Calculated properties

[EV93] Sc2B2AlN5 (R3m): hole effective mass mh* harmonically averaged over directions = 0.501 m0
[PBEsol] ScInCO (P63mc): hole effective mass mh* harmonically averaged over directions = 0.585 m0, G_VRH = 73.68 GPa, polycrystalline Young's modulus (Hill) = 189.8 GPa, elastic constant C11 = 275.1 GPa, elastic constant C12 = 80.99 GPa
[HISS+SOC] Sr4SeTeS2 (Cmmm): hole effective mass mh* harmonically averaged over directions = 0.438 m0, G_VRH = 29.95 GPa, polycrystalline Young's modulus (Hill) = 73.70 GPa, ω_max(Γ) of the simulation cell = 203.5 1/cm, mixing energy relative to Sr4SeTe3 and Sr4SeS3 in the Cmmm structure = 51.90 meV per atom, Poisson's ratio (Voigt–Reuss–Hill average) = 0.230
[mTASK] GeSSe (I2_12_12_1) (remark: doubtful): hole effective mass mh* harmonically averaged over directions = 0.734 m0
[r2SCAN+rVV10] SnGeS3 (R-3) (remark: doubtful: it relaxed to a cell whose proportions differ from the given one's by over 8%): hole effective mass mh* harmonically averaged over directions = 0.663 m0, G_VRH = 15.59 GPa, polycrystalline Young's modulus (Hill) = 39.96 GPa, elastic constant C11 = 100.3 GPa, elastic constant C12 = 46.62 GPa
[MS1] Cd2ScBiO6 (R3): hole effective mass mh* harmonically averaged over directions = 2.548 m0
[mBEEF] ScKTe2 (R3m): hole effective mass mh* harmonically averaged over directions = 0.404 m0
[MVS] In2TeS5 (P1) (remark: doubtful): hole effective mass mh* harmonically averaged over directions = 3.022 m0
[r2SCAN] Ag2CdSiS3Se (Cm): hole effective mass mh* harmonically averaged over directions = 1.053 m0
[r2SCAN] Na2AcYS4 (P2/m) (remark: doubtful): hole effective mass mh* harmonically averaged over directions = 1.405 m0
[AK13] KCd2AlS4 (I-42m) (remark: doubtful): hole effective mass mh* harmonically averaged over directions = 1.274 m0
[LDA] Al2AsSb (P3m1) (remark: doubtful: the gap is so narrow that the bands may be inverted): hole effective mass mh* harmonically averaged over directions = 0.211 m0
[GAM] In2Al5As7 (R3m): hole effective mass mh* harmonically averaged over directions = 0.162 m0
[MS1] CaBi2TiO6 (R3): hole effective mass mh* harmonically averaged over directions = 2.263 m0
[rVV10] NbSe2IBr (P-1) (remark: doubtful): hole effective mass mh* harmonically averaged over directions = 1.429 m0
[r2SCAN+D3(BJ)] In2SSe2 (R-3m): hole effective mass mh* harmonically averaged over directions = 0.704 m0
[SCAN+rVV10] CdMg4S4Se (I-4m2) (remark: doubtful): hole effective mass mh* harmonically averaged over directions = 0.650 m0
[r2SCAN] Cs2NaAlBr6 (Fm-3m) (remark: doubtful): hole effective mass mh* harmonically averaged over directions = 1.288 m0
[mTASK] Sc2GeS4 (C2/m): hole effective mass mh* harmonically averaged over directions = 0.710 m0
[PBEsol] Cd5HgZn2Te8 (P3m1): hole effective mass mh* harmonically averaged over directions = 0.129 m0, G_VRH = 15.10 GPa, polycrystalline Young's modulus (Hill) = 40.53 GPa, elastic constant C11 = 62.71 GPa, elastic constant C12 = 33.82 GPa
[LDA] Mg3BN3 (P4/mmm) (remark: doubtful: the gap is so narrow that the bands may be inverted): hole effective mass mh* harmonically averaged over directions = 0.737 m0
[r2SCAN+D3(BJ)] Na2YScSe3S (Pm): hole effective mass mh* harmonically averaged over directions = 0.474 m0
[r2SCAN] KRbMg2Ag2Te4 (C222) (remark: doubtful): hole effective mass mh* harmonically averaged over directions = 0.832 m0
[HSE06] KLi2VSe4 (I-42m): hole effective mass mh* harmonically averaged over directions = 1.190 m0